Co3Pt4Cu5 (P3m1), uniaxially strained by -0.75% along [11-20] by HSE06 hybrid DFT => magnetization M 0.56 μB/atom
PbTe (P63/mmc), +2% uniaxial strain along [0001], other dimensions held by r2SCAN meta-GGA => optical transition energy (median) 2.636 eV, strain energy Es 3.309 meV atom⁻¹, applied uniaxial stress (σ > 0 for tension) 1.484 GPa